orthorhombic K₆BiH₂Br (Pmn2₁) by r²SCAN+rVV10 => magnetization M 0.00 μB per atom
tetragonal Cs₂BiClF₄ (P4/mmm) by r²SCAN => magnetization M 0.00 μB per atom
cubic intermetallic LiMgNiSn (F4̄3m) by r²SCAN => magnetization M 0.00 μB per atom
rhombohedral SrZrN₂ (strontium zirconium nitride) (R3̄m) by HSE => magnetization M 0.00 μB per atom
TiP-type ZrAs (P63/mmc) by r²SCAN => magnetization M 0.00 μB per atom
TlF (Fm-3m) by GGA-PBE => magnetization M 0.00 μB per atom
CsCl-type CeMg by GGA-PBE => magnetization M 0.00 μB per atom
orthorhombic Li₂VI₄ (lithium vanadium iodide) (Cmmm) by r²SCAN+rVV10 => magnetization M 0.00 μB per atom
NaTaWH6 (F-43m) by r²SCAN => magnetization M 0.00 μB per atom
Ga2SeS2 (Imm2) by r²SCAN+D4 => magnetization M 0.00 μB per atom
rhombohedral Be₃ScO₃F₃ (R3) by HSE => magnetization M 0.00 μB per atom
tetragonal BaPr₂MnS₅ (barium praseodymium manganese sulfide) (I4/mcm) by r²SCAN (remark: 4f moments left out) => magnetization M 0.00 μB per atom
monoclinic RbPtAs (rubidium platinum arsenide) (P2₁/c) by r²SCAN => magnetization M 0.00 μB per atom
Cs2Sc3F11 (Pmmm) by r²SCAN => magnetization M 0.00 μB per atom
orthorhombic TlYF₆ (thallium yttrium fluoride) (Amm2) by HSE => magnetization M 0.00 μB per atom
tetragonal Ca₃Cu₂O₄Cl₂ (I4/mmm) by r²SCAN => magnetization M 0.00 μB per atom
rhombohedral La₃Mn₂Sb₃O₁₄ (R3̄m) by r²SCAN+U => magnetization M 0.00 μB per atom
monoclinic Na₇Fe₃O₈ (sodium iron oxide) (C2) by r²SCAN => magnetization M 0.00 μB per atom
BrCl (P-1) by r²SCAN+rVV10 => magnetization M 0.00 μB per atom
orthorhombic RbHBrF (Ima2) by r²SCAN => magnetization M 0.00 μB per atom
Ca2MgN2 (I4/mmm) by r²SCAN => magnetization M 0.00 μB per atom
Ga2BiSb (I-42d) by GGA-PBE => magnetization M 0.00 μB per atom
monoclinic KCo₂F₇ (potassium cobalt fluoride) (P2₁/c) by r²SCAN => magnetization M 0.00 μB per atom
trigonal Ag₅Re₃O₁₂ (silver rhenium oxide) (P321) by r²SCAN => magnetization M 0.00 μB per atom